amorphous ternary oxide containing indium and zinc in a mole ratio of 1 to 2, O atom (bonded to 1 In and 3 Zn at 1.91 to 2.21 Å), undefected host, quenched structure no. 2 by r2SCAN (remark: such values missed their lab check; a learned potential made the glass) => quadrupole coupling C_Q of ¹⁷O 4.80 MHz, field-gradient asymmetry η 0.29
a-InGaZnO (In:Ga:Zn = 2:1:1), O atom (bonded to 2 In and 1 Ga; 3.56 Å from the defect) at interstitial H (charge +1; as a hydroxyl; nearest metals In at 2.6 Å, In at 2.8 Å, In at 2.8 Å, In at 3.0 Å and Ga at 3.1 Å) by LAK on r²SCAN geometries (remark: such values missed their lab check; a learned potential made the glass) => quadrupole coupling C_Q of ¹⁷O -4.22 MHz
a-InGaZnO (In:Ga:Zn = 1:2:1), O atom (bonded to 1 Ga and 3 Zn at 1.86 to 2.14 Å), undefected host, quenched structure no. 1 by r²SCAN with semicore states (remark: such values missed their lab check; a learned potential made the glass) => quadrupole coupling C_Q of ¹⁷O -2.46 MHz
amorphous ternary oxide containing indium and gallium in a mole ratio of 1 to 1, O atom (bonded to 2 In and 1 Ga at 1.84 to 2.20 Å), undefected host, quenched structure no. 4 by r2SCAN (remark: such values missed their lab check; a learned potential made the glass) => quadrupole coupling C_Q of ¹⁷O 2.75 MHz, field-gradient asymmetry η 0.84